DFT results

BaPd4B (Pnma, No. 62) by DFT-r2SCAN → G-modulus 40 GPa, elastic modulus (E) 106 GPa
Ba6Ga7O16 (I-43d, No. 220) by DFT-r2SCAN → G-modulus 32 GPa, elastic modulus (E) 86 GPa
La2Pt6Si (P-3m1, No. 164) by DFT-r2SCAN → G-modulus 49 GPa, elastic modulus (E) 133 GPa
GdCu9In2 (P4/mbm, No. 127) by DFT-r2SCAN → G-modulus 42 GPa, elastic modulus (E) 113 GPa
Ti3Cu2 (I4/mmm, No. 139) by DFT-r2SCAN → G-modulus 55 GPa, elastic modulus (E) 144 GPa
Zr5MnSb2 (I4/mcm, No. 140) by DFT-r2SCAN → G-modulus 60 GPa, elastic modulus (E) 153 GPa
Pd5TlSe (P4/mmm, No. 123) by DFT-r2SCAN → G-modulus 35 GPa, elastic modulus (E) 98 GPa
CaSc8In23 (P4/mmm) by DFT-r2SCAN → G-modulus 28 GPa, elastic modulus (E) 73 GPa
Re3Se4Cl (P-1, No. 2) by r²SCAN+rVV10 → G-modulus 23 GPa, elastic modulus (E) 56 GPa
La2Mo2O7 (Pnnm, No. 58) by r²SCAN+U → G-modulus 68 GPa, elastic modulus (E) 174 GPa
CdZn2S3 (Cc) by DFT-r2SCAN → G-modulus 28 GPa, elastic modulus (E) 74 GPa
Ti2TcSi6 (C222, No. 21) by DFT-r2SCAN → G-modulus 144 GPa, elastic modulus (E) 339 GPa
RbCuO2 (Cmcm, No. 63) by r²SCAN+U → G-modulus 16 GPa, elastic modulus (E) 42 GPa
Gd5Te7 (C2/m, No. 12) by DFT-r2SCAN → G-modulus 24 GPa, elastic modulus (E) 63 GPa
Y4Pt3Si (Pmm2, No. 25) by DFT-r2SCAN → G-modulus 31 GPa, elastic modulus (E) 85 GPa
Ho2TeS2 (P-3m1, No. 164) by DFT-r2SCAN → G-modulus 27 GPa, elastic modulus (E) 70 GPa
Tb3Zn2 (I4/mmm, No. 139) by r²SCAN+rVV10 → G-modulus 32 GPa, elastic modulus (E) 81 GPa
Mg4NiO4(OH)2 (R-3m, No. 166) by r²SCAN+U+rVV10 → G-modulus 84 GPa, elastic modulus (E) 202 GPa
CaRh6Si3As (P-6m2, No. 187) by DFT-r2SCAN → G-modulus 87 GPa, elastic modulus (E) 228 GPa
Mg24Zn7CrTe32 (P-42m, No. 111) by r²SCAN+rVV10 → G-modulus 14 GPa, elastic modulus (E) 38 GPa
Ti15SbS32 (R-3m, No. 166) by DFT-r2SCAN → G-modulus 34 GPa, elastic modulus (E) 84 GPa
Sc4GaTe3 (P2/c, No. 13) by r²SCAN+rVV10 → G-modulus 41 GPa, elastic modulus (E) 101 GPa
ordered In0.75Al0.25As (I-42m, No. 121) by r²SCAN+rVV10 → G-modulus 32 GPa, elastic modulus (E) 82 GPa
NbTeSe (P2_1/m, No. 11) by r²SCAN+D4 → G-modulus 23 GPa, elastic modulus (E) 58 GPa